hexagonal Re(10-10)/PuBr3-type DyCl3(010) interface / r²SCAN+rVV10 with HSE06 band edges (remark: this method failed a lab check: a barrier's change between two metals on one substrate; 4f levels left out) / electron barrier 0.468 eV / hole barrier 4.32 eV